Ag2Cr2TiSe6 [P-31m] by DFT-r2SCAN -> magnetic moment 0.55 μB per atom
ordered Fe2Se1.5S1.5 [R32] by DFT-PBEsol -> magnetic moment 0.16 μB per atom
PtNi8 [I4/mmm] by DFT-PBEsol -> magnetic moment 0.62 μB per atom
Cr3CoTe4Br4 [P1] by optB88-vdW -> magnetic moment 0.75 μB per atom
Pd3Ni2(001) surface [C2/c], 8.6 Å film by DFT-HSE06 -> magnetic moment 0.60 μB per atom
ZrCo2Ni4, (101) film, about 11 Å thick (on the ordered crystal's own axes), with Au for the outermost Ni by DFT-r2SCAN (remark: doubtful: the cell isn't fully relaxed) -> magnetic moment 0.62 μB per atom
Cu4CrFeSi2Se8 [Amm2] by DFT-PBEsol -> magnetic moment 0.48 μB per atom
Mn2GeI6 [P-31m], sheet, 1 layer by SCAN+rVV10 (remark: not the ground state) -> magnetic moment 1.11 μB per atom
Ir3Co4 [R-3m] by DFT-PBEsol -> magnetic moment 0.96 μB per atom
Pt4Ni5 [C2/m] by DFT-HSE06 -> magnetic moment 0.71 μB per atom
V4WRu, (110) film, about 8 Å thick, with Rh for the outermost Ru by DFT-r2SCAN -> magnetic moment 0.14 μB per atom
Fe2Ga2S5 [P6_3/mmc] by DFT-HSE06 (remark: not the ground state) -> magnetic moment 0.89 μB per atom